DFT-HSE06 run on La4PtTe3 in No. 65 finished: free path beyond which half of the heat is carried at 300 K by the Boltzmann equation in HSE06 = 13.8 nm, share of the heat-carrying phonons' scattering that is by four-phonon collisions at 300 K by the Boltzmann equation in HSE06 = 16.2 %, rise in the lattice thermal conductivity in HSE06 at 300 K with one isotope of each element = 1.3 %
r2SCAN+rVV10 run on AgIn2AsTe2 in I-4m2 finished: Debye mean of the sound speeds = 1.88 km/s, highest sound speed in any direction = 3.68 km/s, lowest sound speed in any direction = 1.32 km/s, acoustic impedance of a polycrystal = 20.5 MRayl, least lattice thermal conductivity at 300 K by Cahill's model = 0.37 W/(m K)
DFT-r2SCAN run on LaNd3Ga4O12 in Pm finished: shear modulus = 90 GPa, Young's modulus = 232 GPa
r2SCAN, on the structure from HSEsol, of the electrons alone, at long wavelengths run on AgHg2AlTe4 in I-42m finished: refractive index in r2SCAN = 3.212, birefringence in r2SCAN = 0.001
Boltzmann equation in r2SCAN, with Bi's mass set to 121.8 run on Bi2In4S9 in No. 165, temperature: 300, mass of: Bi, mass: 121.8 finished: mean lattice thermal conductivity at 300 K by the Boltzmann equation in r2SCAN, with one element's mass changed = 1.98 W/(m K), lattice thermal conductivity in its best direction at 300 K by the Boltzmann equation in r2SCAN, with one element's mass changed = 2.38 W/(m K), lattice thermal conductivity in its worst direction at 300 K by the Boltzmann equation in r2SCAN, with one element's mass changed = 1.78 W/(m K), ratio of the best direction's lattice thermal conductivity to the worst's at 300 K by the Boltzmann equation in r2SCAN, with one element's mass changed = 1.34, mean lattice thermal conductivity with one isotope of each element at 300 K by the Boltzmann equation in r2SCAN, with one element's mass changed = 2.00 W/(m K), mean width of the phonons, as a share of their frequency, at 300 K by the Boltzmann equation in r2SCAN, with one element's mass changed = 4.32 %
r2SCAN+rVV10 run on Ag2HgSnTe4 in No. 121 finished: net moment = 0.00 μB per atom
r2SCAN+rVV10 run on SmP3O9 in No. 20 finished: energy of formation = -2.76 eV per atom
DFT-r2SCAN run on Ga3SiCN3 in Pmn21 (remark: without LO-TO splitting) finished: top optical phonon = 848 cm⁻¹
r2SCAN with the gap of HSE06, with independent particles run on In3GaO6 in R-3 finished: film's extinction coefficient k at 532 nm = 0.00, film's refractive index n at 532 nm = 2.04
anisotropic Eliashberg theory in r2SCAN run on BaYCd4 in P6/mmm finished: superconducting temperature by anisotropic Eliashberg theory in r2SCAN = 0.8 K
Boltzmann equation in PET-MAD, on a structure that the potential relaxed and DFT didn't run on SrCu2O4 in No. 88, temperature: 300 finished: share of the lattice thermal conductivity that is tunnelling between modes at 300 K by the Boltzmann equation in a learned potential = 2.59 %, share of the heat-carrying phonons' scattering that is by four-phonon collisions at 300 K by the Boltzmann equation in a learned potential = 4.2 %, free path beyond which half of the heat is carried at 300 K by the Boltzmann equation in a learned potential = 61.9 nm, lattice thermal conductivity along a at 300 K by the Boltzmann equation in a learned potential = 12.47 W/(m K), lattice thermal conductivity along b at 300 K by the Boltzmann equation in a learned potential = 12.47 W/(m K), lattice thermal conductivity along c at 300 K by the Boltzmann equation in a learned potential = 12.43 W/(m K)
r2SCANh, of the electrons alone, at long wavelengths run on HfSnO4 in No. 65 finished: birefringence = 0.124, refractive index = 1.998
HSE06 with independent particles, at long wavelengths run on MnO2 in I4/m finished: long-wave birefringence by independent particles on HSE06's bands = 0.158, long-wave refractive index by independent particles on HSE06's bands = 2.37 [measured: MnO2 (phase not stated): refractive index = 2.4]
a photodiode's simulation (drift-diffusion, with HSE06's gap and AMSET on r2SCAN's bands) run on BaTeS3 in No. 62 finished: photodiode bandwidth = 3.55 GHz, bandwidth-efficiency product = 2.535 GHz, saturation current density = 1705.9 A/cm², quantum efficiency at 405 nm = 71 %
DFT-r2SCAN run on Ta2Ni3Si in P63/mmc, (0001) surface finished: surface energy = 2.60 J/m²
r2SCAN+U run on spinel MnFe2O4 in Fd-3m, (100) surface finished: ionization potential = 5.17 eV
DFT-HSE06 run on CaGe2O3 in No. 62 finished: calculated band gap = 1.91 eV
DFT-r2SCAN run on Li2VF6 in No. 136 (remark: without scattering by spins) finished: lattice thermal conductivity along a at 300 K by the Boltzmann equation in r2SCAN = 2.90 W/(m K), lattice thermal conductivity along b at 300 K by the Boltzmann equation in r2SCAN = 2.90 W/(m K), lattice thermal conductivity along c at 300 K by the Boltzmann equation in r2SCAN = 2.32 W/(m K), mean lattice thermal conductivity with one isotope of each element at 300 K by the Boltzmann equation in r2SCAN = 2.71 W/(m K), lattice thermal conductivity in its best direction at 300 K by the Boltzmann equation in r2SCAN = 2.90 W/(m K)
DFT-r2SCAN run on Sn5Se7 in No. 11 finished: bulk modulus = 14 GPa
DFT-r2SCAN run on SrRhCd2 in No. 63 finished: net moment = 0.00 μB per atom
HSE06+D3 run on Ba2BiNbO6 in No. 148 finished: net moment = 0.00 μB per atom
r2SCAN+rVV10 run on Hg(CN)2 in No. 122, (112) slab finished: surface energy = 0.17 J/m²
DFT-r2SCAN run on SrGeO4H2 in I-42d finished: energy of formation = -1.97 eV per atom
DFT-r2SCAN run on Co5Si3 in No. 193 finished: density = 7.20 g/cm³, energy above competing phases = 47 meV/atom, cohesive energy = 5.02 eV/atom, states at Fermi level = 0.59 per eV per atom
r2SCAN+U run on Cu3MgFe2O8 in C2/m finished: calculated band gap = 0.00 eV
r2SCAN+rVV10 with independent particles and HSE06's gap, where absorption reaches 1 per μm run on CdAl12O19 in P63/mmc, gap: HSE06, wavelength: 589, thickness: 500 (remark: 0.64 eV above the gap) finished: photon energy at which absorption reaches 1 per μm = 4.44 eV
DFT-r2SCAN run on Hf3GeO8 in No. 121 finished: bulk modulus = 229 GPa
r2SCAN+rVV10 run on Sc6BeTe2 in No. 189 finished: shear modulus = 54 GPa, Young's modulus = 131 GPa
r2SCAN+rVV10 run on AlGe2As in No. 122 finished: rise of the highest Raman-active line for 1% of linear compression = 12.0 cm⁻¹
Boltzmann equation in r2SCAN run on Sr2PdO3 in No. 15, temperature: 300 finished: mean lattice thermal conductivity in r2SCAN at 300 K = 2.07 W/(m K), lattice thermal conductivity in its worst direction at 300 K by the Boltzmann equation in r2SCAN = 1.84 W/(m K), ratio of the best direction's lattice thermal conductivity to the worst's at 300 K by the Boltzmann equation in r2SCAN = 1.25, mean width of the phonons, as a share of their frequency, at 300 K by the Boltzmann equation in r2SCAN = 5.48 %, share of the lattice thermal conductivity that is tunnelling between modes at 300 K by the Boltzmann equation in r2SCAN = 18.69 %
G0W0 with spin-orbit coupling run on Lu2GeI2 in No. 166 finished: calculated band gap = 0.76 eV
Meep, on r2SCAN run on Ca9In3O2 in No. 164 finished: wire-grid extinction ratio at 193 nm = 8.0 dB, wire-grid transmittance at 193 nm = 22 %